Compound  Space group  Case  Functional  Remark  Result
Nb5MoCo4  P4/mmm, no. 123  on the lattice of Nb5MoRu4  r²SCAN  doubtful: the cells may be in different spin or electronic states, so their differences needn't come from the stated change  ⟨dNN⟩ 2.743 Å; ⟨d⟩ from the Co site to its 14 NNs 2.924 Å
Na2Fe2OSe2  I4/mmm, no. 139  spins up-up-down-down  PBEsol  -  ⟨dNN⟩ 2.350 Å
SmNaO2  R-3m, no. 166  on the lattice of SmCuO2  PBEsol  -  ⟨dNN⟩ 2.027 Å; ⟨d⟩ from the Na site to its 2 NNs 1.947 Å
FeB-type TiSi  Pnma  +2.25% shear strain between [001] and [010]  r²SCAN  -  ⟨dNN⟩ 2.465 Å; shortest Ti–neighbor distance in the first coordination shell 2.558 Å; d_max from Ti to its first coordination shell 2.753 Å
CuGaClBr3  P1, no. 1  -  PBEsol  doubtful  ⟨dNN⟩ 2.295 Å
In6N5As  P31m, no. 157  -2.4% uniaxial strain along [11-20], other dimensions held  r²SCAN  -  ⟨dNN⟩ 2.184 Å; shortest As–neighbor distance in the first coordination shell 2.543 Å; d_max from As to its first coordination shell 2.592 Å
Mg2SiO4  P-3m1  -2.25% uniaxial strain along [1-100], other dimensions held  r²SCAN  -  ⟨dNN⟩ 1.757 Å; shortest O–neighbor distance in the first coordination shell 1.613 Å; d_max from O to its first coordination shell 1.653 Å
IrRh5Al8  P2/m, no. 10  +1.5% biaxial strain in the (001) plane, other dimensions held  r²SCAN  -  ⟨dNN⟩ 2.534 Å; shortest Al–neighbor distance in the first coordination shell 2.515 Å; d_max from Al to its first coordination shell 3.117 Å
Ca3MgMo4O16  C2, no. 5  +1.5% shear strain between [001] and [010]  r²SCAN  -  ⟨dNN⟩ 1.885 Å; shortest Mo–neighbor distance in the first coordination shell 1.757 Å
InAl6Sb7  R3, no. 146  on the lattice of InGa6Sb7  HSE06  -  ⟨dNN⟩ 2.669 Å; ⟨d⟩ from the Al site to its 4 NNs 2.664 Å
Zr4CrMn3  P4/mmm, no. 123  on the lattice of Mo4CrMn3  PBEsol  -  ⟨dNN⟩ 2.558 Å; ⟨d⟩ from the Zr site to its 8 NNs 2.565 Å
C6H6N2O4S  Cc  +1.5% shear strain between [001] and [010]  HSE06+D3  -  ⟨dNN⟩ 1.179 Å; shortest O–neighbor distance in the first coordination shell 1.222 Å; d_max from O to its first coordination shell 1.424 Å
Pt2Si  P-62m  +1.5% shear strain between [1-100] and [11-20]  r²SCAN  -  ⟨dNN⟩ 2.408 Å; shortest Pt–neighbor distance in the first coordination shell 2.360 Å; d_max from Pt to its first coordination shell 2.865 Å
SnO2  I4/m, no. 87  +3.38% shear strain between [100] and [001]  r²SCAN  -  ⟨dNN⟩ 2.054 Å; shortest Sn–neighbor distance in the first coordination shell 2.045 Å; d_max from Sn to its first coordination shell 2.111 Å
Pb3ZnS4  P4/mmm, no. 123  on the lattice of Pb3CdS4  r²SCAN  -  ⟨dNN⟩ 2.642 Å; ⟨d⟩ from the Zn site to its 6 NNs 2.764 Å
Ca2CdPSb  Cmc21  +1% uniaxial strain along [100], other dimensions held  r²SCAN  -  ⟨dNN⟩ 2.800 Å; shortest Ca–neighbor distance in the first coordination shell 2.860 Å; d_max from Ca to its first coordination shell 3.632 Å